Computed values

When rhombohedral MgSnF<sub>6</sub> [R-3] is calculated with r²SCAN+rVV10, the density is 4.21 g/cm3, the energy relative to competing phases is -87 meV/atom and the crystal binding energy relative to isolated atoms is 4.53 eV per atom.